DD-PBE0 on HSE06 geometries run on alpha-Al2O3 in R-3c, Ca on Al's site, charge +2, spin 3/2, about C3 symmetry, nucleus: Al with 6 O at 1.80 to 2.13 Å, 2.13 Å from the atom with the most spin, mean of 3 alike (remark: the ground state is unsure) finished: ²⁷Al CQ = -6.44 MHz, Voronoi spin population of the atom = -0.008 electrons
PBEsol on HSE06 geometries run on wurtzite AlN in P63mc, Be on Al's site next to Ge on Al's site, charge -1, spin 1/2, about Cs symmetry, nucleus: Al with 4 N at 1.89 to 1.91 Å, 2.94 Å from the atom with the most spin, mean of 2 alike, the lower in isotropic coupling's size of 2 such (remark: this charge is never the stable one) finished: ²⁷Al CQ = -2.39 MHz, Voronoi spin population of the atom = 0.002 electrons
PBEsol on HSE06 geometries run on rutile GeO2 in P42/mnm, Al on Ge's site next to N on O's site, charge +1, spin 1/2, about C1 symmetry, nucleus: Al with 5 O at 1.76 to 1.97 Å and 1 N at 1.89 Å, part of the defect, 1.89 Å from the atom with the most spin (remark: this charge is never the stable one) finished: ²⁷Al CQ = 6.50 MHz, Voronoi spin population of the atom = 0.001 electrons